Calculated properties

r2SCAN meta-GGA predicts that the S_Sb defect in trigonal U₂SbN₂ in No. 164 (1 in 6) has a substitution energy of -2.00 eV.
DFT-LDA predicts that the In_Cu defect in hexagonal Cu₃Sn in No. 194 (1 in 18) (remark: doubtful: it includes the strain energy of another functional's geometry) has a substitution energy of 0.88 eV.
SOGGA predicts that the Bi_Ge defect in trigonal Sc₃GeS₂ in No. 164 (1 in 4) (remark: doubtful: it includes the strain energy of another functional's geometry) has a substitution energy of 0.71 eV.
r2SCAN meta-GGA gives the Cd_Ag defect in rhombohedral Ba₄Ag₂Ga in No. 166 (1 in 8) a substitution energy of -0.18 eV.
r2SCAN meta-GGA gives the S_O defect (site 3 of 3) in monoclinic Sr₂Ir₃O₈ in No. 12 (1 in 16) a substitution energy of 2.00 eV.
r2SCAN meta-GGA gives the P_O defect (next to 1 Hf and 2 Ti) in orthorhombic HfTi₂GeO₈ in No. 71 (1 in 32) (remark: doubtful: two programs disagree under PBEsol) a substitution energy of 7.56 eV.
vdW-DF-cx predicts that the Cu_Zn defect in orthorhombic LaPt₄Zn in No. 65 (1 in 6) (remark: doubtful: it includes the strain energy of another functional's geometry) has a substitution energy of 0.80 eV.
PET-MAD-S 1.6 (machine-learned potential) gives Rh substituting for Al in Ta3Al2C in P4132 (1 in 8) a substitution energy of -0.59 eV.
r²SCAN+rVV10 gives the Mn_Mg defect (site 6 of 6) in orthorhombic Mg₄YCu in No. 65 (1 in 32) (remark: doubtful: it includes the strain energy of another functional's geometry) a substitution energy of 0.43 eV.
r2SCAN meta-GGA predicts that Co substituting for Ni in Ti2NiB2 in P4/mbm (1 in 8) has a substitution energy of -0.03 eV.
SevenNet-l3i5 (machine-learned potential) gives the Si_P defect (site 1 of 3) in monoclinic Ga₄Al₂P₃As₃ in No. 6 (1 in 6) a substitution energy of 1.73 eV.
PET-OMat-S (machine-learned potential) gives Co substituting for Au in Au3Cu in Pm-3m (1 in 24) a substitution energy of 0.85 eV.
r2SCAN meta-GGA gives Cd substituting for Hg (site 2 of 2) in BeHg3Te4 in I-42m (1 in 12) a substitution energy of -0.73 eV.
r2SCAN meta-GGA gives Ir substituting for Ge (site 2 of 2) in 4H-Ge in P63/mmc (1 in 32) a substitution energy of 0.85 eV.
r²SCAN+SOC predicts that the Hf_Zr defect (site 3 of 5) in tetragonal ScZr₁₂Zn₃ in No. 123 (1 in 24) (remark: doubtful: it includes the strain energy of another functional's geometry) has a substitution energy of 0.13 eV.
vdW-DF2 predicts that the I_Se defect (site 3 of 4) in 6R-TaSe₂ in No. 160 (1 in 16) (remark: doubtful: it includes the strain energy of another functional's geometry) has a substitution energy of 0.11 eV.
SevenNet-l3i5 (machine-learned potential) predicts that Mn substituting for Ir in IrCoCu2Al6 in P3m1 (1 in 4) has a substitution energy of 1.96 eV.
r²SCAN+SOC gives the Cu_Si defect in CsCl-type RuSi in No. 221 (1 in 16) (remark: doubtful) a substitution energy of 0.83 eV.
r2SCAN meta-GGA gives the Hf_V defect in L12 VRh₃ (1 in 8) a substitution energy of -1.40 eV.
PET-OMat-S+D3(BJ) (machine-learned potential) gives the Pd_Mo defect in molybdenite (MoS₂) in No. 194 (1 in 18) a substitution energy of 4.38 eV.
HSE06 hybrid DFT gives Mo substituting for Mn in TiMnCoSn in F-43m (1 in 8) (remark: doubtful: it includes the strain energy of another functional's geometry) a substitution energy of 0.09 eV.
HSE06 hybrid DFT gives the Se_P defect (site 1 of 6) in monoclinic Ga₇P₆As in No. 8 (1 in 12) (remark: doubtful: it includes the strain energy of another functional's geometry) a substitution energy of 0.96 eV.
PET-MAD-S 1.6 (machine-learned potential) predicts that the Te_Se defect (site 2 of 2) in monoclinic InSbSe in No. 8 (1 in 12) (remark: doubtful: it includes the strain energy of another functional's geometry) has a substitution energy of 0.48 eV.
r2SCAN meta-GGA gives the S_As defect (site 3 of 4) in trigonal InAl₂As₂Sb in No. 156 (1 in 12) a substitution energy of 0.41 eV.